DFT results

With DD-PBE0 on HSE06 geometries, we obtain for a Mn substitutional on Zr in monoclinic ZrO₂ (charge 0, spin 3/2, about C1 symmetry, nucleus: Zr with 7 O at 2.06 to 2.28 Å, 3.3 Å from the atom with the most spin) (remark: not checked against measurements) a CQ(⁹¹Zr) of -30.5 MHz.